Calculated properties

According to r2SCAN+rVV10, a C atom (in a molecule with no bond to the surface; bonded to 3 H and C) of intact adsorbed HNEtMe on amorphous SiO2 with 4.1 OH groups/nm² (coverage = 0.69/nm2) (remark: one small patch, and a learned potential made the glass; the surface is metastable, as it has a lower form; at best metastable, as a reacted form is lower) has a C–H bond length of 1.09 Å, a d_C-C of 1.51 Å and a height relative to the topmost heavy atom of the surface before adsorption of -1.8 Å.